{"formula": "monoclinic HfO2", "sg": "P21/c", "case": "Os on Hf's site, charge 0, spin 1, about C1 symmetry, nucleus: Hf with 7 O at 2.04 to 2.22 Å, 3.17 Å from the atom with the most spin", "xc": "PBEsol on HSE06 geometries", "remark": "hardly checked against measurements for such a metal; the isotropic part lacks core polarization", "isotropic ¹⁷⁷Hf hyperfine coupling a [MHz]": 13.4, "axial ¹⁷⁷Hf hyperfine coupling b (A∥ = a + 2b) [MHz]": 0.56}
{"formula": "(Be, Sb) co-doped anatase TiO2 (1 Be_Ti + 2 Sb_Ti in 16 f.u.)", "case": "space group P1, fully optimized lattice, most stable atomic arrangement found", "xc": "r²SCAN+rVV10", "remark": "not checked against measurements", "mean bond length of Sb [Å]": 1.965, "shortest bond of Sb [Å]": 1.906, "effective coordination number of Sb": 6, "largest displacement of Sb from its ideal site [Å]": 0.09, "mean bond length of Ti [Å]": 1.943, "shortest bond of Ti [Å]": 1.778}
{"formula": "the gas-phase oxygen transfer Ir(CH2CHCH2)(CO)2 + N2O → IrO(CH2CHCH2)(CO)2 + N2", "xc": "transition-state theory with Eckart tunneling on ωB97M-V//ωB97X-D3(BJ)", "remark": "this method missed its lab check on rates; a far lower saddle may exist", "log10 of the reaction probability per collision (100 °C, high-pressure limit)": -28.8, "log10 of the reaction probability per collision (200 °C, high-pressure limit)": -23.5, "log10 of the reaction probability per collision (300 °C, high-pressure limit)": -20.0, "log10 of the reaction probability per collision (400 °C, high-pressure limit)": -17.5}
{"formula": "α-Al2O3", "case": "Ag_i defect, charge +1, atom: Ag with 6 O at 2.17 to 2.18 Å and 2 Al at 2.25 to 2.26 Å, part of the defect", "xc": "HSE06 ΔSCF on r²SCAN geometries", "remark": "such values missed their lab check, which had only other elements; metastable, as the same atoms form a lower defect", "core-level Ag 3d binding-energy shift (relative to Ag on Al's site at charge -2) [eV]": 2.94}
{"formula": "gaseous SiH3F", "case": "name: fluorosilane", "xc": "binary-encounter-Bethe (BEB) theory on G0W0 levels//ωB97X-D3(BJ)", "remark": "not checked against measurements", "total electron-impact ionization cross section at 200 eV [Å²]": 4.08, "total electron-impact ionization cross section at 500 eV [Å²]": 2.47, "total electron-impact ionization cross section at 1000 eV [Å²]": 1.52}
{"formula": "InGaZnO4", "sg": "P2/m", "case": "N_O–V_In center, Ga and Zn ordered in rows, charge -1, spin 1/2, on the In site with 6 O at a mean 2.19 Å and the O site with 1 Ga and 3 In at a mean 2.15 Å, about C1 symmetry, nucleus: In with 5 O at 2.03 to 2.18 Å, 3.34 Å from the atom with the most spin", "xc": "r²SCAN on HSE06 geometries", "remark": "this charge is never the stable one; the isotropic part lacks core polarization", "isotropic ¹¹⁵In hyperfine coupling a [MHz]": -2.45, "axial ¹¹⁵In hyperfine coupling b (A∥ = a + 2b) [MHz]": 1.19}
{"formula": "reaction Rh(acac)(cod)* → Rh(acac)* + cod* on Rh(211) precovered with 5.6 CH3 per nm²", "case": "1.78 nm² cell, acac: acetylacetonate, cod: 1,5-cyclooctadiene", "xc": "RPBE//rev-vdW-DF2", "remark": "the layer rearranges into a higher form than its reference, and a lower one may exist; a lower path may have been missed; DFT didn't follow the whole path; the reactant is unbound in this method, so this means little", "activation barrier from the adsorbed reactant [eV]": 2.83}
{"formula": "reactant complex of the gas-phase oxidative addition Rh(Me-amd)(CO)2 + SiH2Cl2 → RhH(Me-amd)(SiHCl2)(CO)2", "case": "singlet; Me-amd: N,N'-dimethylacetamidinate", "xc": "r²SCAN-D4//ωB97X-D3(BJ)", "remark": "not checked against measurements", "enthalpy at 298 K relative to the separated reactants [kJ/mol]": -22.8}
{"formula": "Pt segregated at the Σ5 (210)[001] symmetric tilt grain boundary in bcc Mo", "case": "Mo substitutional site, 1.0 Å off the boundary plane, 1 solute/0.89 nm²", "xc": "DFT (r2SCAN)", "remark": "this method missed its lab check", "segregation energy from a substitutional site in bulk Mo (negative if bound) [eV]": -1.13}
{"formula": "unsupported (0001) slab of corundum-type α-Al2O3 (space group R-3c) containing 7 cation layers", "case": "(hkl) relative to a 4.8 Å × 4.8 Å × 13.0 Å cell, 2 × 2 in-plane supercell, adsorbate-free, 1 Sc on Al sites per 78 Å² cell, dopants in the slab's central layers", "xc": "PBEsol on r²SCAN+rVV10 geometries", "remark": "not checked against measurements", "solution energy (taking up bixbyite Sc2O3 and giving off corundum) [eV per Sc]": 1.029, "magnitude of the change on doping in the vacuum-level step [eV]": 0.15}
{"formula": "thermal Ru ALD on the Ru(0001) surface with Ru(EtCp)(DMPD) precursor followed by HCOOH co-reactant", "case": "doses: 10 Pa for 2 s then 100 Pa for 10 s, with 5 s purges, dmpd: 2,4-dimethylpentadienyl", "xc": "a mean-field microkinetic model on rev-vdW-DF2 (worse than guessing on published processes)", "remark": "this model missed its lab check; the model has no sink for the precursor's carbon, so any that stays limits growth; no growth of Ru, with solid C favoured; that may be false, as this functional puts deposition too far uphill", "net Ru growth per cycle (300 °C) [atoms/nm²]": 0.0088}
{"formula": "m-ZrO2", "case": "Ta_Zr–Y_Zr center, most stable configuration of each charge state", "xc": "hybrid DFT (HSE06)", "remark": "the supercell may bias an open shell's anisotropy; not checked against measurements", "lowest principal value of the elastic dipole (positive if it expands the crystal) (charge -1, Fermi level at the valence band top) [eV]": 1.9, "middle principal value of the elastic dipole (positive if it expands the crystal) (charge -1, Fermi level at the valence band top) [eV]": 4.4, "highest principal value of the elastic dipole (positive if it expands the crystal) (charge -1, Fermi level at the valence band top) [eV]": 7.8}
{"formula": "zinc-blende GaAs", "sg": "F-43m", "case": "Ga on As's site next to N on As's site, charge +1, spin 1/2, about C1 symmetry, nucleus: Ga with 1 N at 2.03 Å, 1 Ga at 2.46 Å and 2 As at 2.54 to 2.58 Å, 2.46 Å from the atom with the most spin", "xc": "DD-PBE0 on HSE06 geometries", "remark": "rough, as it's sensitive to the k-mesh; the isotropic part lacks core polarization", "isotropic ⁶⁹Ga hyperfine coupling a [MHz]": 51.0, "axial ⁶⁹Ga hyperfine coupling b (A∥ = a + 2b) [MHz]": 13.7}
{"formula": "a-Si3N4 (NH2 areal density = 4.3 nm⁻², NH areal density = 4.3 nm⁻²)", "case": "etch step (*N)2SiF2 + HF(g) + H2O(g) → (*N)SiF3 + *NH + H2O(g) (HF breaking the Si-N back bond, with H2O as the proton's relay; once the site has reacted with 1 HF; the site also has a dative bond to *NH), at the Si that starts bonded to F at 1.64, F at 1.68, N at 1.86, N at 1.96 and N at 1.96 Å, whose 1.86 Å bond breaks, 1.16 nm² cell", "xc": "r²SCAN+rVV10", "remark": "includes the relief of any strain from the step before; its edge-sharing tetrahedra may be unusually reactive; one patch of a glass that a learned potential made; one site of one small amorphous model; other bonds change too; the surface is metastable, as it has a lower form", "theoretical gap of the thin slab with its surface states (after the step, with any gaseous product gone) [eV]": 4.15}
{"formula": "short-circuited capacitor of tetragonal P4mm BaTiO3 (001) between a SrO-terminated SrRuO3(001) bottom electrode and an Ag(001) top electrode", "case": "TiO2-ended film 17 cation planes thick, cubic perovskite SrRuO3 and fcc Ag in-plane matched to the film, abrupt single-domain, polarization pointing down", "xc": "LDA on r²SCAN+rVV10 geometries", "remark": "not checked against measurements; sensitive to spin; carriers spilled into the film in r2SCAN+rVV10, so barriers and fields reflect a pinned band edge, not the interface", "out-of-plane electric field in the film (negative if it opposes the polarization) [MV/cm]": 0.2}
{"formula": "anatase TiO2 with 1 Zn_Ti + 1 Zn_i per 16 f.u.", "case": "most stable arrangement identified, unstressed, Pmm2 (No. 25), ideal anatase frame with a ≤ b", "xc": "DFT (LDA)", "remark": "not checked against measurements; functionals give different space groups; includes local shifts around the defects", "mean polar displacement of Ti along a [Å]": 0.000, "mean polar displacement of Ti along b [Å]": 0.000, "mean polar displacement of Ti along c [Å]": 0.005}